DFT results

## bare TiN(100), surface Ti atom (bonded to 5 N, and to O of the adsorbate; level with the adsorbate-free surface's top heavy atom; one of 2 alike) beside reacted HCOOH (split into CHO2 (on Ti) and H (on N)), coverage 0.86 per nm²
RPBE ΔSCF on r²SCAN+rVV10 geometries results
remark: its lab check passed, but had no case like this; its calibration, in a metal, may not carry over; other products may be lower
Ti 2p3/2 BE (vs. E$_{F}$, one-point calibration to experiment): 454.96 eV

## clean (001)-oriented C54 TiSi$_{2}$ surface, surface Ti atom (bonded to H and 8 Si, and to Si of the adsorbate; 0.1 Å below the adsorbate-free surface's top heavy atom; one of 2 alike) beside reacted Si2H6 (split into 2 × SiH3 (on Si and Ti)), coverage 0.64 per nm²
r²SCAN ΔSCF on r²SCAN+rVV10 geometries results
remark: its lab check passed, but had no case like this; the thin slab distorts; the surface is metastable, as it has a lower form; its calibration, in a metal, may not carry over; other products may be lower
Ti 2p3/2 BE (vs. E$_{F}$, one-point calibration to experiment): 453.63 eV

## chlorinated rutile TiO2(110), with 2.6 terminal Cl and 2.6 bridging Cl per nm², surface Ti atom (bonded to 6 O; 2.3 Å below the surface's top heavy atom)
PBEsol ΔSCF on r²SCAN+rVV10 geometries results
remark: its lab check passed, but had no case like this; its calibration, in a metal, may not carry over; less sure for a transition metal in a compound
Ti 2p3/2 XPS binding energy on the vacuum scale with single-line experimental calibration: 463.40 eV

## monoclinic HfO2(010) between TiN(001) electrodes, Ti atom (bonded to 5 N at 2.01 to 2.24 Å and 1 O at 2.19 Å; in the electrode's outer plane) in a stack
LAK ΔSCF on r²SCAN geometries results
remark: atoms' shifts narrowly missed their lab check; one small model of the interface; the stack has a lower, rebuilt form
Ti 2p3/2 BE (vs. E$_{F}$, calibrated to one measured line): 455.02 eV
relative Ti 2p binding energy (mean line inside the electrode set to zero): 0.05 eV